First-principles data

## amorphous HfO2 with 6.7 OH per nm², surface Hf atom (bonded to 6 O, and to F of the adsorbate; 3.3 Å below the adsorbate-free surface's top heavy atom) beside intact adsorbed BF3, coverage 0.84 per nm²
HSE06 ΔSCF on r2SCAN+rVV10 geometries results
remark: its lab check passed, but had no case like this; one small patch, and a learned potential made the glass; a bond of the surface opens; less sure for a transition metal in a compound
EB(Hf 4f7/2) − EB(substrate Hf 4f7/2): 0.44 eV